Computed values

amorphous Ga-Zn-O with Ga:Zn = 1:2, O atom (bonded to 1 Ga and 3 Zn; 3.38 Å from the defect) at interstitial H (charge +1; as a hydroxyl; nearest metals Zn at 2.3 Å, Zn at 2.4 Å, Ga at 2.5 Å, Zn at 2.5 Å and Zn at 2.6 Å) by LAK on r²SCAN geometries (remark: such values missed their lab check; a learned potential made the glass) => C_Q(¹⁷O) 3.04 MHz
clean Ru(0001), reaction Ru(tmm)(CO)3 → C7H5O3Ru* + H* (by C-H scission; Ru(tmm)(CO)3 = tricarbonyl(trimethylenemethane)ruthenium) at a full inhibitor layer of 3-hexyne (bound by hexyne → C6H9* + ½ H2; 3.2 per nm²), 1.57 nm² periodic slab, gas held at 10 Pa by transition-state theory on optB88-vdW//r²SCAN+rVV10 (remark: not checked against measurements; assumes that the H is carried off; the inhibitors move aside, over an unknown barrier; with estimated vibrations) => log10 of the net rate per site in s⁻¹ at 150 °C, ignoring competing reactions -19.6, log10 of the net rate per site in s⁻¹ at 250 °C, ignoring competing reactions -16.1, log10 of the net rate per site in s⁻¹ at 350 °C, ignoring competing reactions -13.7